First-principles data

GaInCdSe$_4$ (P222, orthorhombic) | PBEsol | polycrystalline longitudinal elastic wave velocity v$_l$: 3.337 km/s | isotropic aggregate V$_S$: 1.787 km/s | Θ$_D$ (elastic): 198.4 K